Computed values

With rev-vdW-DF2, we obtain for Co(CH2CHCH2)(CO)2 adsorbed on Co/Si-terminated CoSi2(110) a shortest bond from adsorbate Co to surface Si of 2.24 Å, a shortest bond from adsorbate Co to surface Co of 2.50 Å, a shortest bond from adsorbate C to surface Si of 1.95 Å, a shortest bond from adsorbate C to surface Co of 2.00 Å, a longest Co-C bond length within the adsorbate of 2.23 Å and a longest C-C bond length within the adsorbate of 1.51 Å.